Simulation summary

Calculations on InGaAlSb3 (Amm2) with PBEsol+D3(BJ) yield a density of states within about 0.4 eV of the Fermi level of 0.366 states/eV per atom.